Calculations on CdMgZnO3 (P1) with DFT-r2SCAN yield a ρ_calc of 5.226 g/cm³, a mean NN distance of 1.997 Å, an a of 5.825 Å, a b lattice parameter of 5.827 Å, a unit-cell edge length c of 6.354 Å and an average distance from Zn to its 4 nearest neighbors of 2.014 Å.

With DFT-PBEsol, we obtain for TaNbTeSe7 (P1) a ρ_calc of 6.939 g/cm³, a mean NN distance of 2.608 Å, an a of 5.896 Å, a b lattice parameter of 6.046 Å, a unit-cell edge length c of 6.408 Å and an average distance from Te to its 5 nearest neighbors of 2.919 Å.

Calculations on CoNi4Al2Si3 (Amm2) with DFT-PBEsol yield a ρ_calc of 6.489 g/cm³, a mean NN distance of 2.394 Å, an a of 2.811 Å, a b lattice parameter of 3.973 Å, a unit-cell edge length c of 19.79 Å and an average distance from Al to its 8 nearest neighbors of 2.459 Å.

Calculations on Pt2AuGa3 (C2) with DFT-PBEsol yield a ρ_calc of 12.72 g/cm³, a mean NN distance of 2.570 Å, an a of 6.849 Å, a b lattice parameter of 6.154 Å, a unit-cell edge length c of 4.937 Å and a β angle of the conventional unit cell of 92.76 deg.

Calculations on ordered CdTe0.75Se0.25 (P-43m) with DFT (LDA) yield a ρ_calc of 5.985 g/cm³, a mean NN distance of 2.691 Å, an a of 6.324 Å, an average distance from Te to its 4 nearest neighbors of 2.772 Å and an average distance from Se to its 4 nearest neighbors of 2.642 Å.

With DFT-PBE, we obtain for TiIn3O6 (R3) a ρ_calc of 6.375 g/cm³, a mean NN distance of 2.075 Å, an a of 5.507 Å, a unit-cell edge length c of 14.53 Å, an average distance from In to its 6 nearest neighbors of 2.253 Å and an average distance from Ti to its 6 nearest neighbors of 2.048 Å.

With DFT-r2SCAN, we obtain for Ag3In2 (R-3m) a ρ_calc of 9.303 g/cm³, a mean NN distance of 2.843 Å, an a of 4.831 Å, a unit-cell edge length c of 14.66 Å and an average distance from Ag to its 8 nearest neighbors of 2.940 Å.

With DFT-r2SCAN, we obtain for Th4O4SeS3 (I4mm) a ρ_calc of 8.873 g/cm³, a mean NN distance of 2.607 Å, an a of 5.646 Å, a unit-cell edge length c of 13.71 Å, an average distance from Se to its 13 nearest neighbors of 3.204 Å and an average distance from S to its 13 nearest neighbors of 3.192 Å.

With DFT-r2SCAN, we obtain for D024 HfPd3 a ρ_calc of 13.10 g/cm³, a mean NN distance of 2.795 Å, an a of 5.622 Å, a unit-cell edge length c of 9.220 Å and an average distance from Hf to its 12 nearest neighbors of 2.819 Å. As measured, HfPd3 (P63/mmc) has a = 5.606, c = 9.211 Å (TiNi3 type).

With r2SCAN+D3(BJ), we obtain for KRb3Se2Br6Cl6 (R3m) a ρ_calc of 3.567 g/cm³, a mean NN distance of 2.704 Å, an a of 7.251 Å, a unit-cell edge length c of 35.14 Å, an average distance from K to its 9 nearest neighbors of 3.546 Å and an average distance from Rb to its 9 nearest neighbors of 3.586 Å.

Calculations on Al3InN4 (P-43m) with DFT-PBEsol yield a ρ_calc of 4.512 g/cm³, a mean NN distance of 1.939 Å, an a of 4.525 Å, an average distance from In to its 4 nearest neighbors of 2.110 Å and an average distance from Al to its 4 nearest neighbors of 1.915 Å.

Calculations on Al2GaP3O12 (C2) with DFT-PBE yield a ρ_calc of 2.755 g/cm³, a mean NN distance of 1.581 Å, an a of 8.729 Å, a b lattice parameter of 5.051 Å, a unit-cell edge length c of 11.18 Å and a β angle of the conventional unit cell of 90.66 deg.

Calculations on TaNb5O15 (P1) with DFT-r2SCAN yield a ρ_calc of 5.449 g/cm³, a mean NN distance of 1.919 Å, an a of 7.019 Å, a b lattice parameter of 7.158 Å, a unit-cell edge length c of 7.233 Å and an average distance from Ta to its 5 nearest neighbors of 1.997 Å.

Calculations on ilmenite-type MgSnO3 (R-3) with DFT-PBEsol yield a ρ_calc of 5.592 g/cm³, a mean NN distance of 2.045 Å, an a of 5.279 Å, a unit-cell edge length c of 14.10 Å and an average distance from Sn to its 6 nearest neighbors of 2.090 Å. As measured, MgSnO3 (R-3) has a = 5.25, c = 14.09 Å (ilmenite, X-ray diffraction).

Calculations on WAu3 (Fm-3m) with DFT-r2SCAN (remark: doubtful) yield a ρ_calc of 18.96 g/cm³.

With DFT-PBEsol, we obtain for ordered Na0.5Li0.5AlO2 (C2221) a ρ_calc of 2.645 g/cm³, a mean NN distance of 1.850 Å, an a of 7.231 Å, a b lattice parameter of 7.687 Å, a unit-cell edge length c of 6.683 Å and an average distance from Li to its 4 nearest neighbors of 2.065 Å.

With DFT-PBEsol, we obtain for ZrSi2N4 (P21/m) a ρ_calc of 3.899 g/cm³, a mean NN distance of 1.783 Å, an a of 7.913 Å, a b lattice parameter of 3.052 Å, a unit-cell edge length c of 7.929 Å and a β angle of the conventional unit cell of 115.2 deg.

Calculations on Ga12Te9SeS2 (P31m) with PBE+D3(BJ) yield a ρ_calc of 5.242 g/cm³, a mean NN distance of 2.526 Å, an a of 6.901 Å, a unit-cell edge length c of 16.35 Å, an average distance from Se to its 3 nearest neighbors of 2.575 Å and an average distance from S to its 3 nearest neighbors of 2.448 Å.

Calculations on Ba2SrZrSn2O9 (P3m1) with DFT-PBE yield a ρ_calc of 6.330 g/cm³, a mean NN distance of 2.249 Å, an a of 5.911 Å, a unit-cell edge length c of 7.239 Å, an average distance from Zr to its 6 nearest neighbors of 2.096 Å and an average distance from Sn to its 6 nearest neighbors of 2.087 Å.

With DFT-r2SCAN, we obtain for ordered InGa0.5Sc1.5AsN4 (Pm) a ρ_calc of 4.989 g/cm³, a mean NN distance of 1.996 Å, an a of 6.380 Å, a b lattice parameter of 3.416 Å, a unit-cell edge length c of 10.64 Å and a β angle of the conventional unit cell of 92.35 deg.

Calculations on TiCoGe (P31m) with DFT-PBEsol yield a ρ_calc of 7.487 g/cm³, a mean NN distance of 2.438 Å, an a of 6.088 Å, a unit-cell edge length c of 3.719 Å and an average distance from Co to its 4 nearest neighbors of 2.365 Å.

Calculations on LaGdPt2Bi2 (P-4m2) with DFT-PBE yield a ρ_calc of 11.24 g/cm³, a mean NN distance of 2.969 Å, an average distance from Gd to its 4 nearest neighbors of 2.943 Å and an average distance from La to its 4 nearest neighbors of 3.020 Å.

Calculations on Cd6SeS2Te3 (P31m) with DFT-PBEsol yield a ρ_calc of 5.572 g/cm³, a mean NN distance of 2.614 Å, an a of 7.585 Å, a unit-cell edge length c of 7.180 Å, an average distance from S to its 4 nearest neighbors of 2.571 Å and an average distance from Se to its 4 nearest neighbors of 2.683 Å.

Calculations on zinc-blende Sn0.5Si0.5 with DFT-PBE yield a ρ_calc of 4.361 g/cm³, a mean NN distance of 2.628 Å, an average distance from Si to its 4 nearest neighbors of 2.628 Å and an average distance from Sn to its 4 nearest neighbors of 2.628 Å.

Calculations on ordered Sn0.75Ge0.25 (P-4m2) with DFT-PBE yield a ρ_calc of 5.339 g/cm³, a mean NN distance of 2.759 Å, an a of 4.547 Å, a unit-cell edge length c of 6.449 Å, an average distance from Ge to its 4 nearest neighbors of 2.729 Å and an average distance from Sn to its 4 nearest neighbors of 2.808 Å.

With DFT-PBEsol, we obtain for Co4SbAs3S4 (R3) a ρ_calc of 6.834 g/cm³, a mean NN distance of 2.278 Å, an a of 7.912 Å, a unit-cell edge length c of 9.554 Å, an average distance from Sb to its 4 nearest neighbors of 2.432 Å and an average distance from As to its 4 nearest neighbors of 2.350 Å.

With DFT-PBEsol, we obtain for ordered In0.5Ga0.5Te (I4/mcm) a ρ_calc of 6.405 g/cm³, a mean NN distance of 2.826 Å, an a of 8.264 Å, a unit-cell edge length c of 6.677 Å and an average distance from Te to its 2 nearest neighbors of 2.655 Å.

With DFT (LDA), we obtain for alpha-Al2O3 a ρ_calc of 4.043 g/cm³, a mean NN distance of 1.849 Å, an a of 4.740 Å, a unit-cell edge length c of 12.91 Å and an average distance from Al to its 6 nearest neighbors of 1.904 Å. In experiments on Al2O3 (R-3c), the density is 3.98 g/cm³ (ceramic, sintered) and a = 4.76, c = 12.991 Å (hexagonal, single crystal).

Calculations on ordered Ba2ScTa0.5Nb0.5O6 (I4/mmm) with DFT (LDA) yield a ρ_calc of 6.838 g/cm³, a mean NN distance of 2.142 Å, an a of 5.728 Å, a unit-cell edge length c of 16.36 Å, an average distance from Ta to its 6 nearest neighbors of 1.993 Å and an average distance from Nb to its 6 nearest neighbors of 1.990 Å.

Calculations on Ti3Co3SiGe2 (P-6) with DFT-PBE yield a ρ_calc of 6.727 g/cm³, a mean NN distance of 2.424 Å, an a of 6.115 Å, a unit-cell edge length c of 3.764 Å, an average distance from Ge to its 9 nearest neighbors of 2.524 Å and an average distance from Si to its 9 nearest neighbors of 2.496 Å.

Calculations on SnSi7GeC7 (R3m) with DFT (LDA) yield a ρ_calc of 4.130 g/cm³, a mean NN distance of 1.937 Å, an a of 6.489 Å, a unit-cell edge length c of 15.61 Å, an average distance from Ge to its 4 nearest neighbors of 2.181 Å and an average distance from C to its 4 nearest neighbors of 1.954 Å.

Calculations on SnHf3O8 (Immm) with DFT-PBE yield a ρ_calc of 8.449 g/cm³, a mean NN distance of 2.097 Å, an a of 6.479 Å, a b lattice parameter of 6.870 Å, a unit-cell edge length c of 6.907 Å and an average distance from Hf to its 4 nearest neighbors of 2.101 Å.